DFT results

| compound | space group | case | functional | remark | result | experiment |
|---|---|---|---|---|---|---|
| tetragonal Cu₄ScY₅ | P4/mmm | - | LDA | - | density of states within about 0.4 eV of the Fermi level 0.996 states/eV per atom | - |
| L12 InPt₃ | Pm3̄m | Ta at the In position (TaIn), 1/8 substitution | GGA-PBEsol | - | substitution energy -2.36 eV | - |
| YSi | Cmcm | - | r²SCAN | - | elastic Debye temperature 454.7 K | - |
| orthorhombic Cd₆SSe₄Te | C222 | - | HSE | - | theoretical band gap 1.49 eV | - |
| Co2Al3 | I4/mmm | neutral Co vacancy, 25-atom cell, Al-rich | PET-OMat-S (machine-learned potential) | - | formation energy -0.22 eV | - |
| orthorhombic LaO₃Ti | - | Bi at the Ti position (BiTi), 1/8 substitution | GGA-PBEsol | - | density of states within about 0.4 eV of the Fermi level 0.486 states/eV per atom | - |
| rhombohedral La₂O₃(0001) surface | R3̄c | 7.7 Å slab | HSE | - | electron affinity 0.74 eV | La2O3 (P-3m1): electron affinity = 1.9 eV |
| cubic PdZn₃(111) surface | Pm3̄m | 8.8 Å slab | HSE | - | density of states within about 0.2 eV of the Fermi level 0.377 states/eV per atom | - |
| RaCrS2 | P4/nmm | (100) surface, 9.2 Å film | optPBE-vdW | - | density of states within about 0.2 eV of the Fermi level 0.357 states/eV per atom; spin polarisation near the Fermi level 99.95 %; largest spin moment on one atom 3.594 μB | - |
| TeAsCl | P3m1 | - | PET-MAD-S 1.6+D3(BJ) (machine-learned potential) | - | bulk modulus 28 GPa | - |
| orthorhombic CuSn₄ | Ccce | - | HSE | - | density of states within about 0.4 eV of the Fermi level 0.379 states/eV per atom; highest zone-centre vibration of the computed cell 153.5 cm⁻¹ | - |
| MoNi2Si2 | P4/mbm | - | rVV10 | doubtful: it includes the strain energy of another functional's geometry | formation energy -0.33 eV per atom | - |
| monoclinic Pt₃SSe₂Te₃ | Cm | - | rVV10 | - | density of states within about 0.2 eV of the Fermi level 0.312 states/eV per atom | - |
| tetragonal Ba₂O₅Ti₂ | P4/mmm | Hf at the Ti position (HfTi), 1/8 substitution | r2SCAN+rVV10 | - | density of states within about 0.4 eV of the Fermi level 0.348 states/eV per atom | - |
| hexagonal Cr₃Ta₄ | P6/mmm | neutral Ta monovacancy (VTa) (14-fold site), chromium-rich, 28 atoms/cell | rVV10 | doubtful: it includes the strain energy of another functional's geometry | formation energy 2.59 eV | - |
| monoclinic AsCsF₄(100) surface | C2 | 15.2 Å slab | HSE | - | theoretical band gap 6.21 eV | - |